{"compound": "PbV2O6", "space_group": "C2/m", "system": "+0.5% biaxial strain in the (001) plane", "method": "rev-vdW-DF2", "lattice constant a [Å]": 15.78, "cell length b [Å]": 3.688, "unit-cell parameter c [Å]": 9.448, "ρ [g/cm3]": 5.211, "average nearest-neighbor distance [Å]": 1.806, "d_min(V–first shell) [Å]": 1.646, "expt.": "unstrained PbV2O6 (Pnma): density = 5.88 g/cm³"}
{"compound": "ordered Ge0.5Si0.5O2", "space_group": "C2", "method": "PBE+D3(BJ)", "electron effective mass [m₀]": 0.80}
{"compound": "AgO", "space_group": "P42/mmc", "system": "+0.8% biaxial strain in the (001) plane", "method": "PET-OMAD-S (machine-learned potential)", "remark": "without LO-TO splitting", "ω_max(Γ) [1/cm]": 479}
{"compound": "ordered FeSe0.5Te0.5", "space_group": "P4mm", "system": "-2.4% biaxial strain parallel to (001)", "method": "rev-vdW-DF2", "lattice constant a [Å]": 3.479, "unit-cell parameter c [Å]": 6.247, "ρ [g/cm3]": 6.991, "average nearest-neighbor distance [Å]": 2.428, "d_min(Fe–first shell) [Å]": 2.383, "distance from Fe to its farthest first-shell neighbor [Å]": 2.564}
{"compound": "BSbO4", "space_group": "I41/amd", "method": "DFT (PBEsol)", "ΘD (elastic) [K]": 737.2}
{"compound": "Pb3Si4C5Ge2", "space_group": "Cm", "method": "DFT (PBE)", "remark": "doubtful: it includes the strain energy of another functional's geometry", "E_f [eV/atom]": 0.51}
{"compound": "Mn2Co3Li7O12", "space_group": "C2/m", "method": "PBE+U", "maximum spin magnetic moment on a single atom [μ_B]": 3.070}
{"compound": "VHf3C4", "space_group": "Pm-3m", "method": "DFT (PBEsol)", "E_f [eV/atom]": -0.74}
{"compound": "Ga6Y", "space_group": "Pm-3m", "method": "DFT (r2SCAN)", "mean density of states in a window of roughly ±0.2 eV centred on EF [states/eV per atom]": 0.615}
{"compound": "SnSe2", "system": "sheet", "method": "HSE06@PBE", "computed minimum direct band gap [eV]": 1.806}
{"compound": "ordered GaP0.25As0.5Sb0.25", "space_group": "R3m", "method": "GFN1-xTB (tight binding)", "lowest optical phonon frequency at Γ (imaginary shown as negative) [1/cm]": 27.87}
{"compound": "InGa2AlAs4", "space_group": "P-4m2", "method": "PW91", "volume [Å³/atom]": 25.0}
{"compound": "InCuCl4", "space_group": "P2/m", "system": "P = 2 GPa", "method": "B3LYP", "computed band gap [eV]": 2.44}
{"compound": "NbTaMgO6", "space_group": "P-42_1m", "method": "DFT (PBEsol)", "volume [Å³/atom]": 11.4}
{"compound": "Fe4Pt", "space_group": "I4/mmm", "method": "DFT (PBEsol)", "ρ [g/cm3]": 11.46, "average nearest-neighbor distance [Å]": 2.470, "lattice constant a [Å]": 2.855, "unit-cell parameter c [Å]": 14.87, "average Pt-site bond length (8 nearest neighbors) [Å]": 2.613}
{"compound": "ordered Sn0.5Ge0.5O2", "space_group": "P2/c", "system": "+2% biaxial strain parallel to (001)", "method": "PET-MAD-S 1.6 (machine-learned potential)", "energy relative to the unstrained structure [meV atom⁻¹]": 9.505, "mean in-plane stress σ∥ (positive = tensile) [GPa]": 6.994}
{"compound": "cadmoselite (CdSe)", "method": "HSE06@PBE", "computed band gap [eV]": 1.45, "expt.": "band gap = 1.7 eV (hexagonal)"}
{"compound": "BiAgPCl", "system": "ultrathin sheet, isotropic in-plane strain of +1%", "method": "DFT (PBEsol)", "lowest optical phonon frequency at Γ (imaginary shown as negative) [1/cm]": 36.14}
{"compound": "TiCl3", "system": "ultrathin sheet, in the AlCl3 lattice", "method": "DFT (r2SCAN)", "computed band gap [eV]": 0.47}
{"compound": "HfTi3", "space_group": "Imm2", "method": "vdW-DF2", "volume [Å³/atom]": 19.4}
{"compound": "Ga2InN3", "space_group": "Cm", "system": "+2% biaxial strain parallel to (100)", "method": "GFN1-xTB (tight binding)", "energy relative to the unstrained structure [meV atom⁻¹]": 5.095, "mean in-plane stress σ∥ (positive = tensile) [GPa]": 2.816}
{"compound": "HfZrTi2O8", "space_group": "Pmm2", "method": "B3LYP+D3(BJ)", "computed band gap [eV]": 4.08}
{"compound": "ordered In0.25Al0.75P0.5As0.5", "space_group": "Pmm2", "system": "P = 0.5 GPa", "method": "DFT (r2SCAN)", "distance from Al to its farthest first-shell neighbor [Å]": 2.451, "relative change in volume ΔV/V0 [%]": -0.631}
{"compound": "orthorhombic PbCsBr3", "space_group": "Pnma", "system": "+1.2% biaxial strain parallel to (001)", "method": "DFT (PBE)", "computed band gap [eV]": 2.80}